First-principles data

## protonolysis reaction VCl4(g) + N2H4(g) → V(NH2NH)Cl3(g) + HCl(g)
transition-state theory with Eckart tunneling on PBE0-D3(BJ)//ωB97X-D3(BJ) results
remark: the same calculation in ωB97M-V missed its lab check on rates; overstated, as the saddle lies below the reactants
log10 of the rate constant in cm³ molecule⁻¹ s⁻¹ (100 °C, high-pressure limit): -10.3
log10 of the rate constant in cm³ molecule⁻¹ s⁻¹ (200 °C, high-pressure limit): -11.1
log10 of the rate constant in cm³ molecule⁻¹ s⁻¹ (300 °C, high-pressure limit): -11.6
log10 of the rate constant in cm³ molecule⁻¹ s⁻¹ (400 °C, high-pressure limit): -12.0

## vapor-phase conversion of In(CH3)3 to In(CH3N(CH3)NH)(CH3)2 by protonolysis with (CH3)2NNH2 (byproduct CH4)
transition-state theory with Eckart tunneling on ωB97M-V//ωB97X-D3(BJ) results
remark: this method missed its lab check on rates
log10 of the rate constant in cm³ molecule⁻¹ s⁻¹ (100 °C, high-pressure limit): -23.9
log10 of the rate constant in cm³ molecule⁻¹ s⁻¹ (200 °C, high-pressure limit): -22.3
log10 of the rate constant in cm³ molecule⁻¹ s⁻¹ (300 °C, high-pressure limit): -21.1
log10 of the rate constant in cm³ molecule⁻¹ s⁻¹ (400 °C, high-pressure limit): -20.3

## the gas-phase ligand exchange SiHCl3 + Ga(CH3)3 → SiHCl2CH3 + Ga(CH3)2Cl
transition-state theory with Eckart tunneling on PW6B95-D3(BJ)//ωB97X-D3(BJ) results
remark: not checked against measurements
log10 of the rate constant in cm³ molecule⁻¹ s⁻¹ (100 °C, high-pressure limit): -28.0
log10 of the rate constant in cm³ molecule⁻¹ s⁻¹ (200 °C, high-pressure limit): -25.3
log10 of the rate constant in cm³ molecule⁻¹ s⁻¹ (300 °C, high-pressure limit): -23.5
log10 of the rate constant in cm³ molecule⁻¹ s⁻¹ (400 °C, high-pressure limit): -22.2

## protonolysis reaction Sn(CH3)I3(g) + HI(g) → SnI4(g) + CH4(g)
transition-state theory with Eckart tunneling on r2SCAN-D4//ωB97X-D3(BJ) results
remark: the same calculation in ωB97M-V missed its lab check on rates
log10 of the rate constant in cm³ molecule⁻¹ s⁻¹ (100 °C, high-pressure limit): -31.4
log10 of the rate constant in cm³ molecule⁻¹ s⁻¹ (200 °C, high-pressure limit): -27.8
log10 of the rate constant in cm³ molecule⁻¹ s⁻¹ (300 °C, high-pressure limit): -25.4
log10 of the rate constant in cm³ molecule⁻¹ s⁻¹ (400 °C, high-pressure limit): -23.6